Simulation summary

| Crystal | Space group | System | Functional | Remark | Distance from the F atom to its nearest neighbour, Be (charge +2) [Å] |
|---|---|---|---|---|---|
| wurtzite BeO | P63mc | interstitial F | hybrid DFT (HSE06) | the guest may have taken a host atom's site; this charge state isn't settled | 1.65 |